| compound | space group | theory | S NQCC (absolute value) [MHz] | highest S NQR frequency [MHz] |
|---|---|---|---|---|
| tetragonal CrCu3S4 | I-42m, #121 | r²SCAN | 1.14 | 0.575 |